Computed values

[RPBE + dilute-defect thermodynamics with r2SCAN vibrations] Al4Ca (No. 139), vacancy on the aluminum sublattice, Wyckoff site with 4 equivalent positions per conventional cell, point symmetry 4mm (remark: the same calculation in r2SCAN missed its lab check on diffusion in compounds): log10 ceq (per lattice site) at 400 °C, stoichiometric composition = -5.1, log10 of the equilibrium defect site fraction (per lattice site) at 400 °C, 0.2 at.% Al excess = -5.7, log10 of the equilibrium defect site fraction (per lattice site) at 400 °C, 0.2 at.% Ca excess = -2.5
[RPBE + dilute-defect thermodynamics with r2SCAN vibrations] Mo3Si (Pm-3n), Mo on Si's site paired with interstitial Si, lowest such form found (remark: not checked against measurements): log10 ceq (per lattice site) at 400 °C, stoichiometric composition = -45.6, log10 of the equilibrium defect site fraction (per lattice site) at 400 °C, 0.2 at.% Mo excess = -43.5, log10 of the equilibrium defect site fraction (per lattice site) at 400 °C, 0.2 at.% Si excess = -47.6
[RPBE + dilute-defect thermodynamics with r2SCAN vibrations] AlRe2 (No. 139), vacancy on the rhenium sublattice (remark: the same calculation in r2SCAN missed its lab check on diffusion in compounds): log10 ceq (per lattice site) at 400 °C, stoichiometric composition = -17.1, log10 of the equilibrium defect site fraction (per lattice site) at 400 °C, 0.2 at.% Al excess = -14.8, log10 of the equilibrium defect site fraction (per lattice site) at 400 °C, 0.2 at.% Re excess = -19.4
[RPBE + dilute-defect thermodynamics with r2SCAN vibrations] AlNi (No. 221), vacancy on the aluminum sublattice (remark: the same calculation in r2SCAN missed its lab check on diffusion in compounds): log10 ceq (per lattice site) at 400 °C, stoichiometric composition = -12.0, log10 of the equilibrium defect site fraction (per lattice site) at 400 °C, 0.2 at.% Al excess = -14.5, log10 of the equilibrium defect site fraction (per lattice site) at 400 °C, 0.2 at.% Ni excess = -10.7
[r2SCAN + dilute-defect thermodynamics with r2SCAN vibrations] AlZr (No. 63), aluminum self-interstitial, interstitial void site, not a split interstitial, lowest-energy configuration found (remark: not checked against measurements; uses lower magnetic states in which it wasn't relaxed): log10 ceq (per lattice site) at 400 °C, stoichiometric composition = -19.5, log10 of the equilibrium defect site fraction (per lattice site) at 400 °C, 0.2 at.% Al excess = -15.9, log10 of the equilibrium defect site fraction (per lattice site) at 400 °C, 0.2 at.% Zr excess = -23.2
[RPBE + dilute-defect thermodynamics with r2SCAN vibrations] AlCu (No. 12), Al_Cu–Cu_i complex, most stable of the geometries considered, cell choice having 125° between the a and c axes (remark: not checked against measurements): log10 ceq (per lattice site) at 400 °C, stoichiometric composition = -5.3, log10 of the equilibrium defect site fraction (per lattice site) at 400 °C, 0.2 at.% Al excess = -5.0, log10 of the equilibrium defect site fraction (per lattice site) at 400 °C, 0.2 at.% Cu excess = -5.6
[RPBE + dilute-defect thermodynamics with r2SCAN vibrations] AuAl2 (Fm-3m), interstitial Au, in an open site, not as a dumbbell, lowest such form found (remark: not checked against measurements): log10 ceq (per lattice site) at 400 °C, stoichiometric composition = -10.3, log10 of the equilibrium defect site fraction (per lattice site) at 400 °C, 0.2 at.% Al excess = -13.9, log10 of the equilibrium defect site fraction (per lattice site) at 400 °C, 0.2 at.% Au excess = -6.5
[RPBE + dilute-defect thermodynamics with r2SCAN vibrations] Al3Ni2 (No. 164), nickel-on-aluminum antisite, Wyckoff site with 1 equivalent positions per conventional cell, oriented site-symmetry symbol -3m. (remark: not checked against measurements): log10 ceq (per lattice site) at 400 °C, stoichiometric composition = -18.4, log10 of the equilibrium defect site fraction (per lattice site) at 400 °C, 0.2 at.% Al excess = -19.9, log10 of the equilibrium defect site fraction (per lattice site) at 400 °C, 0.2 at.% Ni excess = -16.1
[PBEsol + dilute-defect thermodynamics with r2SCAN vibrations] Al3Sc (No. 221), aluminum-on-scandium antisite (remark: not checked against measurements): log10 ceq (per lattice site) at 400 °C, stoichiometric composition = -12.0, log10 of the equilibrium defect site fraction (per lattice site) at 400 °C, 0.2 at.% Al excess = -2.9, log10 of the equilibrium defect site fraction (per lattice site) at 400 °C, 0.2 at.% Sc excess = -20.4
[RPBE + dilute-defect thermodynamics with r2SCAN vibrations] Al3Ru2 (No. 139), ruthenium self-interstitial, interstitial void site, not a split interstitial, lowest-energy configuration found (remark: not checked against measurements; uses lower magnetic states in which it wasn't relaxed): log10 ceq (per lattice site) at 400 °C, stoichiometric composition = -39.7, log10 of the equilibrium defect site fraction (per lattice site) at 400 °C, 0.2 at.% Al excess = -46.3, log10 of the equilibrium defect site fraction (per lattice site) at 400 °C, 0.2 at.% Ru excess = -33.2
[PBEsol + dilute-defect thermodynamics with r2SCAN vibrations] SiTi (No. 62), titanium self-interstitial, Ti–Ti dumbbell centered on the Ti lattice site, lowest-energy dumbbell identified (remark: not checked against measurements): log10 ceq (per lattice site) at 400 °C, stoichiometric composition = -40.0, log10 of the equilibrium defect site fraction (per lattice site) at 400 °C, 0.2 at.% Si excess = -50.0, log10 of the equilibrium defect site fraction (per lattice site) at 400 °C, 0.2 at.% Ti excess = -29.7
[PBEsol + dilute-defect thermodynamics with r2SCAN vibrations] Rh2Si (Pnma), Si on Rh's site, site of multiplicity 4 and symmetry .m., lowest such form found (remark: not checked against measurements): log10 ceq (per lattice site) at 400 °C, stoichiometric composition = -17.7, log10 of the equilibrium defect site fraction (per lattice site) at 400 °C, 0.2 at.% Rh excess = -26.5, log10 of the equilibrium defect site fraction (per lattice site) at 400 °C, 0.2 at.% Si excess = -3.1
[RPBE + dilute-defect thermodynamics with r2SCAN vibrations] Al3Ni5 (No. 65), vacancy on the nickel sublattice, 2mm site, 4 equivalent positions per conventional cell, b axis longer than a (remark: the same calculation in r2SCAN missed its lab check on diffusion in compounds): log10 ceq (per lattice site) at 400 °C, stoichiometric composition = -7.2, log10 of the equilibrium defect site fraction (per lattice site) at 400 °C, 0.2 at.% Al excess = -6.8, log10 of the equilibrium defect site fraction (per lattice site) at 400 °C, 0.2 at.% Ni excess = -7.6
[r2SCAN + dilute-defect thermodynamics with r2SCAN vibrations] AlPd (No. 198), palladium-on-aluminum antisite (remark: not checked against measurements): log10 ceq (per lattice site) at 400 °C, stoichiometric composition = -10.9, log10 of the equilibrium defect site fraction (per lattice site) at 400 °C, 0.2 at.% Al excess = -19.1, log10 of the equilibrium defect site fraction (per lattice site) at 400 °C, 0.2 at.% Pd excess = -2.7
[PBEsol + dilute-defect thermodynamics with r2SCAN vibrations] AlPt (No. 198), Al_Pt–Pt_i complex, most stable configuration found (remark: not checked against measurements): log10 ceq (per lattice site) at 400 °C, stoichiometric composition = -31.1, log10 of the equilibrium defect site fraction (per lattice site) at 400 °C, 0.2 at.% Al excess = -24.9, log10 of the equilibrium defect site fraction (per lattice site) at 400 °C, 0.2 at.% Pt excess = -35.4
[RPBE + dilute-defect thermodynamics with r2SCAN vibrations] Al3Cu2 (No. 164), vacancy on the copper sublattice (remark: the same calculation in r2SCAN missed its lab check on diffusion in compounds): log10 ceq (per lattice site) at 400 °C, stoichiometric composition = -1.4, log10 of the equilibrium defect site fraction (per lattice site) at 400 °C, 0.2 at.% Al excess = -1.4, log10 of the equilibrium defect site fraction (per lattice site) at 400 °C, 0.2 at.% Cu excess = -1.5
[PBEsol + dilute-defect thermodynamics with r2SCAN vibrations] Pd2Si (P-62m), Si vacancy, site of multiplicity 1 and symmetry -62m (remark: the same calculation in r2SCAN missed its lab check on diffusion in compounds; the vibrations may not be converged with the k-points; the crystal distorts easily, so it may depend on the cell; may be far off, as the crystal is nearly unstable): log10 ceq (per lattice site) at 400 °C, stoichiometric composition = -14.2, log10 of the equilibrium defect site fraction (per lattice site) at 400 °C, 0.2 at.% Pd excess = -6.9, log10 of the equilibrium defect site fraction (per lattice site) at 400 °C, 0.2 at.% Si excess = -21.7
[r2SCAN + dilute-defect thermodynamics with r2SCAN vibrations] Al2Ti (No. 65), aluminum self-interstitial, Al split interstitial (Al-Al dumbbell on Al site) near ⟨001⟩, with a < b (remark: not checked against measurements; uses lower magnetic states in which it wasn't relaxed): log10 ceq (per lattice site) at 400 °C, stoichiometric composition = -27.8, log10 of the equilibrium defect site fraction (per lattice site) at 400 °C, 0.2 at.% Al excess = -25.9, log10 of the equilibrium defect site fraction (per lattice site) at 400 °C, 0.2 at.% Ti excess = -29.8
[r2SCAN + dilute-defect thermodynamics with r2SCAN vibrations] Al3Hf (I4/mmm), Hf on Al's site, site of multiplicity 2 and symmetry 4/mmm, D022 structure (remark: not checked against measurements): log10 ceq (per lattice site) at 400 °C, stoichiometric composition = -8.1, log10 of the equilibrium defect site fraction (per lattice site) at 400 °C, 0.2 at.% Al excess = -21.1, log10 of the equilibrium defect site fraction (per lattice site) at 400 °C, 0.2 at.% Hf excess = -2.7
[RPBE + dilute-defect thermodynamics with r2SCAN vibrations] Al3Ta (I4/mmm), Ta on Al's site paired with interstitial Al, lowest such form found, D022 structure (remark: not checked against measurements): log10 ceq (per lattice site) at 400 °C, stoichiometric composition = -36.7, log10 of the equilibrium defect site fraction (per lattice site) at 400 °C, 0.2 at.% Al excess = -42.2, log10 of the equilibrium defect site fraction (per lattice site) at 400 °C, 0.2 at.% Ta excess = -32.5
[PBEsol + dilute-defect thermodynamics with r2SCAN vibrations] CaSi (No. 63), vacancy on the silicon sublattice (remark: the same calculation in r2SCAN missed its lab check on diffusion in compounds): log10 ceq (per lattice site) at 400 °C, stoichiometric composition = -11.3, log10 of the equilibrium defect site fraction (per lattice site) at 400 °C, 0.2 at.% Ca excess = -2.4, log10 of the equilibrium defect site fraction (per lattice site) at 400 °C, 0.2 at.% Si excess = -16.3
[RPBE + dilute-defect thermodynamics with r2SCAN vibrations] AlCu3 (No. 59), vacancy on the aluminum sublattice, a < b setting (remark: the same calculation in r2SCAN missed its lab check on diffusion in compounds): log10 ceq (per lattice site) at 400 °C, stoichiometric composition = -9.4, log10 of the equilibrium defect site fraction (per lattice site) at 400 °C, 0.2 at.% Al excess = -9.6, log10 of the equilibrium defect site fraction (per lattice site) at 400 °C, 0.2 at.% Cu excess = -9.3
[PBEsol + dilute-defect thermodynamics with r2SCAN vibrations] Al3Ti (No. 139), vacancy on the aluminum sublattice, site with mult. 2, site symm. 4/mmm, Al3Ti-type (D0_22) structure (remark: the same calculation in r2SCAN missed its lab check on diffusion in compounds): log10 ceq (per lattice site) at 400 °C, stoichiometric composition = -17.2, log10 of the equilibrium defect site fraction (per lattice site) at 400 °C, 0.2 at.% Al excess = -18.9, log10 of the equilibrium defect site fraction (per lattice site) at 400 °C, 0.2 at.% Ti excess = -15.6
[r2SCAN + dilute-defect thermodynamics with r2SCAN vibrations] Al3Y (No. 194), yttrium-on-aluminum antisite (remark: not checked against measurements): log10 ceq (per lattice site) at 400 °C, stoichiometric composition = -19.7, log10 of the equilibrium defect site fraction (per lattice site) at 400 °C, 0.2 at.% Al excess = -28.7, log10 of the equilibrium defect site fraction (per lattice site) at 400 °C, 0.2 at.% Y excess = -2.7
[r2SCAN + dilute-defect thermodynamics with r2SCAN vibrations] Al3Lu (No. 221), lutetium self-interstitial, interstitial void site, not a split interstitial, lowest-energy configuration found (remark: not checked against measurements): log10 ceq (per lattice site) at 400 °C, stoichiometric composition = -25.1, log10 of the equilibrium defect site fraction (per lattice site) at 400 °C, 0.2 at.% Al excess = -32.2, log10 of the equilibrium defect site fraction (per lattice site) at 400 °C, 0.2 at.% Lu excess = -16.1
[RPBE + dilute-defect thermodynamics with r2SCAN vibrations] Al3Nb (No. 139), vacancy on the aluminum sublattice, D022, mult. 4, site sym. -4m2 (remark: the same calculation in r2SCAN missed its lab check on diffusion in compounds): log10 ceq (per lattice site) at 400 °C, stoichiometric composition = -15.6, log10 of the equilibrium defect site fraction (per lattice site) at 400 °C, 0.2 at.% Al excess = -18.6, log10 of the equilibrium defect site fraction (per lattice site) at 400 °C, 0.2 at.% Nb excess = -13.3
[PBEsol + dilute-defect thermodynamics with r2SCAN vibrations] CoSi2 (No. 225), silicon-on-cobalt antisite (remark: not checked against measurements; the vibrations may not be converged with the k-points): log10 ceq (per lattice site) at 400 °C, stoichiometric composition = -6.6, log10 of the equilibrium defect site fraction (per lattice site) at 400 °C, 0.2 at.% Co excess = -11.8, log10 of the equilibrium defect site fraction (per lattice site) at 400 °C, 0.2 at.% Si excess = -2.7
[r2SCAN + dilute-defect thermodynamics with r2SCAN vibrations] Al3Ni (No. 62), nickel-on-aluminum antisite, site symmetry .m., mult. 4 (remark: not checked against measurements): log10 ceq (per lattice site) at 400 °C, stoichiometric composition = -11.1, log10 of the equilibrium defect site fraction (per lattice site) at 400 °C, 0.2 at.% Al excess = -17.9, log10 of the equilibrium defect site fraction (per lattice site) at 400 °C, 0.2 at.% Ni excess = -5.9
[r2SCAN + dilute-defect thermodynamics with r2SCAN vibrations] HfSi2 (No. 63), vacancy on the hafnium sublattice (remark: this method missed its lab check on diffusion in compounds): log10 ceq (per lattice site) at 400 °C, stoichiometric composition = -5.5, log10 of the equilibrium defect site fraction (per lattice site) at 400 °C, 0.2 at.% Hf excess = -11.5, log10 of the equilibrium defect site fraction (per lattice site) at 400 °C, 0.2 at.% Si excess = -2.5
[PBEsol + dilute-defect thermodynamics with r2SCAN vibrations] OsSi (No. 221), silicon self-interstitial, interstitial void site, not a split interstitial, lowest-energy configuration found (remark: not checked against measurements; uses lower magnetic states in which it wasn't relaxed): log10 ceq (per lattice site) at 400 °C, stoichiometric composition = -48.7, log10 of the equilibrium defect site fraction (per lattice site) at 400 °C, 0.2 at.% Os excess = -55.1, log10 of the equilibrium defect site fraction (per lattice site) at 400 °C, 0.2 at.% Si excess = -42.4
[r2SCAN + dilute-defect thermodynamics with r2SCAN vibrations] Al2Pt (No. 225), aluminum self-interstitial, interstitial void site, not a split interstitial, lowest-energy configuration found (remark: not checked against measurements): log10 ceq (per lattice site) at 400 °C, stoichiometric composition = -4.4, log10 of the equilibrium defect site fraction (per lattice site) at 400 °C, 0.2 at.% Al excess = -2.2, log10 of the equilibrium defect site fraction (per lattice site) at 400 °C, 0.2 at.% Pt excess = -5.5
[PBEsol + dilute-defect thermodynamics with r2SCAN vibrations] RuSi (No. 221), silicon-on-ruthenium antisite (remark: not checked against measurements): log10 ceq (per lattice site) at 400 °C, stoichiometric composition = -19.8, log10 of the equilibrium defect site fraction (per lattice site) at 400 °C, 0.2 at.% Ru excess = -26.3, log10 of the equilibrium defect site fraction (per lattice site) at 400 °C, 0.2 at.% Si excess = -13.3